{"compound": "Bi in Si(001) at −2% strain under Br at Δμ = −0.42 eV", "method": "DFT (r2SCAN)", "E_surf [J/m2]": 0.778, "Δμ at which the surface clears [eV]": -1.04, "phase-boundary distance [eV]": 0.60, "E_seg [eV]": -2.42}